DFT results

When DyCu2Al3 (P6/mmm) is calculated with r2SCAN, the average volume per atom is 16 Å3/atom. When LaSn6Ru3IrTe6 (R-3) is calculated with r2SCAN, the r2SCAN high-frequency relative permittivity is 20.15.